Formula	Space group	Method	Result
Ta$_{5}$S$_{8}$	P312, #149	r2SCAN+rVV10	d$_{NN}$(Ta–S) 2.44 Å
KScVCl$_{6}$	P$\bar{3}$1c, #163	r2SCAN+U+rVV10	d$_{NN}$(Sc–Cl) 2.49 Å; d$_{NN}$(V–Cl) 2.49 Å; d$_{NN}$(K–Cl) 3.07 Å